We ran r2SCAN on Ni3Zn22 (C2/m) and found that its modulus of rigidity is 59 GPa and its Young's modulus (Y) is 151 GPa. We ran r²SCAN+rVV10 on Li2PdSn (Fm-3m) and found that its heat of formation is -0.44 eV atom⁻¹. When BaO$_7$SrTa$_2$ (Cmcm) is calculated with r²SCAN+rVV10, the incompressibility is 136 GPa. When B$_{24}$OsTi$_{11}$ (R-3m) is calculated with r2SCAN, the magnetic moment per atom is 0.00 μB per atom.